{"compound": "decomposition of surface-bound CCHCHCHO to surface-bound CCHCHCO and hydrogen adatom on Pt(111)", "method": "optB88-vdW//rev-vdW-DF2", "remark": "the same calculation in rev-vdW-DF2 missed its lab check", "energy barrier for the surface reaction from the adsorbed initial state [eV]": 0.51}
{"compound": "CCHCO* dissociation into CHC* and CO* on Ir(100)", "method": "optB88-vdW//rev-vdW-DF2", "remark": "the same calculation in rev-vdW-DF2 missed its lab check", "energy barrier for the surface reaction from the adsorbed initial state [eV]": 0.26}
{"compound": "reaction Rh(EtCp)(chd)* → Rh(cyclo[C(CHCH3)CHCHCHCH])(chd)* + H* on Rh(111) precovered with 7.6 O per nm²", "system": "1.57 nm² cell, chd: 1,3-cyclohexadiene", "method": "rev-vdW-DF2", "remark": "this method missed its lab check on clean surfaces' barriers; the layer rearranges into a lower form than its reference; includes a transfer of charge that depends on the cell, and is probably overstated; the layer has a lower arrangement that the search missed; the barrier may be too high, as the path starts above the reactants' lowest state; counts from the reactant's rearranged layer; the top may be too high, as its layer is in a higher form than the reactant's; the search may have missed a lower arrangement of the layer", "energy barrier for the surface reaction from the adsorbed initial state [eV]": 0.70}
{"compound": "transfer of one hydrogen atom from Si2H6* to the surface, leaving SiH3SiH2*, on Cl-modified NiSi(111) (Ni/Si-terminated, 6.9 preadsorbed Cl/nm²)", "system": "1.16 nm² of surface per periodic cell", "method": "r2SCAN+rVV10//rev-vdW-DF2", "remark": "the same calculation in rev-vdW-DF2 missed its lab check on clean surfaces' barriers; the surface itself rearranges; the top lies below the separated reactants or products", "energy barrier for the surface reaction from the adsorbed initial state [eV]": -0.03}
{"compound": "surface reaction SiH3Cl_ad → SiH2Cl_ad + H_ad on Si-terminated MoSi2(112) (tetragonal phase) in the presence of 16.9 coadsorbed F per nm²", "system": "1.24 nm² of surface per periodic cell", "method": "RPBE//rev-vdW-DF2", "remark": "the surface itself rearranges; the layer has a lower arrangement that the search missed; the layer rearranges into a higher form than its reference, and a lower one may exist; may include a further rebuilding of the surface; the reactant is unbound in this method, so this means little", "energy barrier for the surface reaction from the adsorbed initial state [eV]": 2.52}
{"compound": "the reaction Mo((CH3)3CN)2Cl2* → Mo((CH3)3CN)Cl2* + (CH3)3CN* on Mo(110) precovered with 11.4 O per nm²", "system": "1.75 nm² cell", "method": "r2SCAN+rVV10//rev-vdW-DF2", "remark": "the same calculation in rev-vdW-DF2 missed its lab check on clean surfaces' barriers; the layer rearranges into a higher form than its reference, and a lower one may exist; it may split as it lands; the layer has a lower arrangement that the search missed", "energy barrier for the surface reaction from the adsorbed initial state [eV]": 1.08}
{"compound": "reaction cyclo[C(CCH2)CCHCHCH]* → cyclo[CCCHCHCH]* + CH2C* on Co/Si-terminated CoSi2(110)", "method": "rev-vdW-DF2", "remark": "this method missed its lab check; the barrier may be too low, as DFT didn't follow the whole path", "energy barrier for the surface reaction from the adsorbed initial state [eV]": 1.80}
{"compound": "reaction Hf(N(CH3)2)(NH2)(Cp)* → Hf(N(CH3)2)Cp(NH)* + H* on Hf/N-terminated HfN(100)", "method": "optB88-vdW//rev-vdW-DF2", "remark": "the same calculation in rev-vdW-DF2 missed its lab check; the barrier may be too low, as DFT didn't follow the whole path", "energy barrier for the surface reaction from the adsorbed initial state [eV]": 0.85}